Substitutional Cr on the S site (site 2 of 3) in HfS3 (#11) (1 of 24 replaced) was studied in r2SCAN+rVV10, where its mean dopant–nearest-neighbour distance equals 2.424 Å and its change in average atomic volume equals -1.839 %.
Substitutional In on the Ga site in Ca5PdGa2 (#69) (1 of 8 replaced) was studied in PBEsol, where its mean dopant–nearest-neighbour distance equals 2.669 Å and its change in average atomic volume equals 1.198 %.
Within HSE06, H substituting for O in SrCa2TeO6 (R-3) (1 in 18) (remark: doubtful: a label or description may not fit the structure that was computed) is found to have a mean dopant–nearest-neighbour distance of 2.283 Å.
Substitutional Cl on the F site in elpasolite Rb2NaTiF6 (1 of 24 replaced) was studied in r2SCAN, where its mean dopant–nearest-neighbour distance equals 2.376 Å and its change in average atomic volume equals 4.205 %.
Within HSE06, substitutional Cl on the O site (6-fold site) in BaSr2MgSi2O8 (#164) (1 of 24 replaced) (remark: doubtful: the result may have an error that comes from the set-up or the analysis) is found to have a mean dopant–nearest-neighbour distance of 2.360 Å.
Substitutional N on the O site (2-fold site) in NiV2O6 (#38) (with 16.7% nitrogen) was studied in r2SCAN (remark: doubtful), where its mean dopant–nearest-neighbour distance equals 1.690 Å.
Within r2SCAN, Se substituting for Cl in CsVCl6 (F-43m) (1 in 24) (remark: doubtful: a label or description may not fit the structure that was computed) is found to have a mean dopant–nearest-neighbour distance of 2.205 Å.
Within PBEsol, substitutional As on the N site (2-fold site) in Rb2PtC4N4 (#74) (1 of 16 replaced) is found to have a mean dopant–nearest-neighbour distance of 1.682 Å and a change in average atomic volume of 10.49 %.
Within r2SCAN, substitutional O on the F site in Rb2NbF6 (#164) (1 of 18 replaced) is found to have a mean dopant–nearest-neighbour distance of 1.752 Å.
Substitutional Fe on the Mn site (14-fold site) in ThMn12 (#139) (1 of 24 replaced) was studied in PBEsol (remark: doubtful: the cells may be in different spin or electronic states, so their differences needn't come from the stated change), where its mean dopant–nearest-neighbour distance equals 2.284 Å and its change in average atomic volume equals 0.266 %.
Within r2SCAN, substitutional O on the F site (next to 1 V) in Cs2VF4 (#139) (1 of 20 replaced) (remark: not the ground state; doubtful: the run may have ended in a false, metastable or unconverged electronic or spin state) is found to have a mean dopant–nearest-neighbour distance of 1.777 Å.
Within r2SCAN, Sb substituting for Cu in CuCNS (P63mc) (1 in 8) is found to have a mean dopant–nearest-neighbour distance of 2.214 Å and a change in average atomic volume of 1.796 %.
Substitutional Se on the O site (site 7 of 8) in SrTa2V2O11 (#8) (1 of 22 replaced) was studied in HSE06, where its mean dopant–nearest-neighbour distance equals 2.280 Å and its change in average atomic volume equals 4.441 %.
Within r2SCAN, substitutional Ge on the O site (site 3 of 3) in CaV2O6 (#12) (1 of 18 replaced) is found to have a mean dopant–nearest-neighbour distance of 1.818 Å.
Substitutional I on the Te site (5-fold site) in Ba2SnTe3 (#2) (1 of 18 replaced) was studied in r2SCAN (remark: doubtful: a label or description may not fit the structure that was computed), where its mean dopant–nearest-neighbour distance equals 3.515 Å.
Within r2SCAN, substitutional H on the O site (next to 1 W) in Bi6WO12 (#148) (1 of 24 replaced) (remark: doubtful: a label or description may not fit the structure that was computed) is found to have a mean dopant–nearest-neighbour distance of 2.082 Å.
Within r2SCAN, substitutional O on the F site in Fr2CuF6 (#225) (1 of 24 replaced) is found to have a mean dopant–nearest-neighbour distance of 1.763 Å and a change in average atomic volume of 0.162 %.
Within HSE06, As substituting for O in KZn2BO3Br2 (R32) (1 in 12) is found to have a mean dopant–nearest-neighbour distance of 2.031 Å and a change in average atomic volume of 0.542 %.
Within r2SCAN+D3(BJ), substitutional Ge on the O site in AgNCO (#11) (1 of 8 replaced) is found to have a mean dopant–nearest-neighbour distance of 1.926 Å and a change in average atomic volume of 6.351 %.
Substitutional As on the O site (next to 1 Si) in sillimanite (Al2SiO5) (#62) (1 of 20 replaced) was studied in HSE06, where its mean dopant–nearest-neighbour distance equals 2.224 Å and its change in average atomic volume equals 2.831 %.
Within r2SCAN, substitutional H on the O site (site 3 of 4) in Ag2CuAsO4 (#1) (1 of 16 replaced) is found to have a mean dopant–nearest-neighbour distance of 1.571 Å and a change in average atomic volume of 1.981 %.
Within PBEsol, substitutional P on the Se site in RbNa2TaSe4 (#121) (1 of 16 replaced) is found to have a mean dopant–nearest-neighbour distance of 2.335 Å.
Substitutional As on the O site in delafossite ScCuO2 (#166) (with 7.14% arsenic) was studied in PBEsol, where its mean dopant–nearest-neighbour distance equals 2.199 Å and its change in average atomic volume equals 2.175 %.
Within PBEsol, substitutional F on the C site in CuBC4N4 (#215) (1 of 16 replaced) is found to have a mean dopant–nearest-neighbour distance of 1.353 Å and a change in average atomic volume of 3.329 %.